aminated monoclinic HfO2(001), with 3.8 bridging NH2 and 3.8 bridging OH per nm², O atom (bonded to C, and to Hf of the surface; accepting an H bond from O) of intact adsorbed acetylacetone (enol), coverage 0.95 per nm² | HSE06 ΔSCF on r²SCAN+rVV10 geometries (remark: its lab check passed, but had no case like this; the surface is metastable, as it has a lower form; at best metastable, as a reacted form is lower) | O 1s core-level binding energy (CLBE, from the surface's pre-adsorption vacuum level, aligned to one measured peak): 536.85 eV | XPS chemical shift of O 1s from the substrate component: 2.15 eV
α-cristobalite SiO2(101) with 4.9 Si-H per nm², O atom (in C2H5O2; bonded to C, and to Si of the surface) of reacted acetic acid (turned into C2H5O2 (with H from the slab, on Si)), coverage 0.61 per nm² | HSE06 ΔSCF on r²SCAN+rVV10 geometries (remark: its lab check passed, but had no case like this; other products may be lower) | O 1s core-level binding energy (CLBE, from the surface's pre-adsorption vacuum level, aligned to one measured peak): 537.56 eV | XPS chemical shift of O 1s from the substrate component: -0.07 eV
bare wurtzite ZnO(10-10), surface O atom (bonded to 3 Zn, and to Zr of the adsorbate; 0.3 Å above the adsorbate-free surface's top heavy atom) beside the adsorbed product of the step Zr(NMe2)4 → Zr(NMe2)3* + NMe2*, coverage 0.75 per nm² | r²SCAN ΔSCF on r²SCAN+rVV10 geometries (remark: its lab check passed, but had no case like this; the product may have lower forms) | O 1s core-level binding energy (CLBE, from the surface's pre-adsorption vacuum level, aligned to one measured peak): 535.72 eV | XPS chemical shift of O 1s from the substrate component: 0.25 eV | initial-state O 1s chemical shift referenced to the substrate signal: 0.47 eV | relaxation contribution to the O 1s chemical shift with respect to the substrate peak: -0.22 eV